## SiMe3(NEt2) adsorbed on Si0.5Ge0.5(100)-(2×1), with one H on each dimer atom, coverage 0.82 per nm², intact
rev-vdW-DF2//r2SCAN+rVV10 results
remark: not checked against measurements; one random arrangement of the alloy
adsorption energy E_ads (negative = exothermic): -0.55 eV

## H adatom on Ru(0001) precovered with 5.9 Cl atoms per nm², 1.02 nm² cell
rev-vdW-DF2 results
remark: this method missed its lab check on clean surfaces
reaction energy of formation from gaseous H2: -0.43 eV
ΔE_ads relative to the clean surface (positive = weaker adsorption): 0.19 eV